Simulation summary

DFT (r2SCAN) run on ZrPt₃Ge₂Si₂ (Pm) finished: density of states within about 0.2 eV of the Fermi energy = 0.371 states/eV per atom
DFT (PBEsol) run on Ta-V-Pt compound Ta₅VPt₂ (P4̄m2), NM calculation finished: calculated band gap Eg = 0.00 eV
MACE-MPA-0 (machine-learned potential) run on titanium molybdenum cobalt silicide Ti₃MoCo₂Si₃ (Amm2) finished: enthalpy of formation = -0.75 eV atom⁻¹
SCAN run on cadmium manganese sulfide CdMnS₂ (Cm), (100) in-plane biaxial strain of +1%, no out-of-plane cell relaxation finished: magnetic moment = 0.00 μB/atom